First-principles data

GAM gives Ca2LaNbO6 in #146 (-2% isotropic strain within the (0001) plane) a direction-averaged optical dielectric constant of 4.442, a long-wavelength index of refraction (isotropic average) of 2.107 and a linear birefringence (e-ray index minus o-ray index) of -0.032.